According to r²SCAN molecular dynamics, the recoil ejection of H from the surface of GaN(0001), with H on three in four of the top Ga atoms (kick along the outward normal to the H atom, which has 1 H-Ga bond to the surface and is outermost, 1.05 nm² cell at 0 K, one trajectory after a recoil of 3.63 eV) has a backward pull on the H atom 2.15 fs into the trajectory of 2.70 eV/Å, a backward pull on the H atom 4.93 fs into the trajectory of 2.24 eV/Å, a backward pull on the H atom 9.04 fs into the trajectory of 0.79 eV/Å and a backward pull on the H atom 13.83 fs into the trajectory of 0.39 eV/Å.

At the r²SCAN molecular dynamics level, the recoil ejection of H from the surface of F- and NH-bearing β-Si3N4(0001) (6.0 and 6.0 per nm² respectively) (kick 50° from the outward normal at a random open azimuth to the H atom, which has 1 H-N bond to the surface and lies 0.45 Å below the highest atom, 1.50 nm² cell at 0 K, one trajectory after a recoil of 7.674 eV) shows a backward pull on the H atom 2.5 fs into the trajectory of 4.99 eV/Å, a backward pull on the H atom 14.07 fs into the trajectory of -0.27 eV/Å, a backward pull on the H atom 23.62 fs into the trajectory of -0.20 eV/Å, a backward pull on the H atom 29.57 fs into the trajectory of -0.38 eV/Å, a backward pull on the H atom 34.5 fs into the trajectory of -0.05 eV/Å and a backward pull on the H atom 39.26 fs into the trajectory of 0.03 eV/Å.

According to r²SCAN molecular dynamics, the recoil ejection of H from the surface of H-passivated Si(111) (initially one H per top-layer Si) with HCl added at a coverage of 3.5 nm⁻² (PKA: H with 1 H–Si bond to the surface, depth from topmost atom: 0.20 Å, E_PKA = 4.468 eV, direction: outward normal, cell: 1.15 nm², temperature: 0 K, one trajectory) has a backward pull on the H atom 1.88 fs into the trajectory of 2.23 eV/Å, a backward pull on the H atom 4.04 fs into the trajectory of 2.77 eV/Å, a backward pull on the H atom 6.77 fs into the trajectory of 1.80 eV/Å, a backward pull on the H atom 10.32 fs into the trajectory of 0.88 eV/Å and a backward pull on the H atom 16.21 fs into the trajectory of 0.33 eV/Å.